First-principles data

vdW-DF predicts that BN (P-6m2) (+1.5% biaxial strain in the (0001) plane) (remark: doubtful) has an electron effective mass m* of 0.80 m_0.
GGA-PBEsol gives cubic platinum silicide (#221) (same cell size and shape as CoSi) a bulk modulus B_0 of 740 GPa.
r2SCAN meta-GGA predicts that hexagonal strontium hafnate (#194) has an electron effective mass m* of 0.59 m_0.
HSE06@PBE gives monoclinic LiPSe2 (#9) (biaxially strained by +0.8% in the (100) plane) a calculated VBM–CBM gap of 1.5 eV.